Task: estimate the r2SCAN meta-GGA result for HfFe₄P₁₂ (Im3̄, No. 204).
Answer: ratio of absorption cross-section to particle volume for a small sphere suspended in water at wavelengths of 400 to 700 nm 6.3 μm²/μm³ and ratio of absorption cross-section to particle volume for a small sphere suspended in water at wavelengths of 700 to 1350 nm 2.7 μm²/μm³

Q: What does r2SCAN meta-GGA give for LaAu₃In (Cmcm, No. 63)?
A: The ratio of absorption cross-section to particle volume for a small sphere suspended in water at wavelengths of 400 to 700 nm is 25 μm²/μm³ and the ratio of absorption cross-section to particle volume for a small sphere suspended in water at wavelengths of 700 to 1350 nm is 4.3 μm²/μm³.